HSE06@PBE gives wurtzite zinc monosulfide (-1% biaxial strain in the (11-20) plane) a calculated E_gap of 3.53 eV. When unstrained ZnS (2H, P63mc) is measured, the band gap is 3.91 eV (2 K, gap at Gamma).
HSE06 predicts that B1 calcium monosulfide (+0.8% biaxial strain in the (111) plane) has a calculated E_gap of 3.34 eV. As measured, unstrained CaS (cubic, Fm-3m) has a band gap of 4.52 eV (single crystal, indirect, optical absorption).
GW (G0W0@PBEsol) predicts that perovskite potassium trifluoromagnesate [No. 221] has a calculated E_gap of 11.44 eV.
HSE06@PBE predicts that tetragonal Al2PAs [No. 115] (+2% biaxial strain in the (001) plane) has a calculated E_gap of 1.91 eV.
PBEsol predicts that trigonal discandium carbide [No. 164] (on the lattice of Ta2C) has a calculated E_gap of 0.00 eV.
HSE06 predicts that rhombohedral carbon [No. 166] (-3% biaxial strain in the (0001) plane, other dimensions held) has a calculated E_gap of 0.00 eV. In the lab, C (diamond, Fd-3m) shows a band gap of 5.47 eV (undoped).
GW (G0W0@PBEsol) predicts that cubic barium difluoride (at 6 GPa) has a calculated E_gap of 10.04 eV. In experiments on BaF2 (fluorite, Fm-3m) at ambient pressure, the band gap is 10.59 eV (low temperature).
r²SCAN predicts that trigonal TiRhAl2 [No. 156] has a calculated E_gap of 0.00 eV.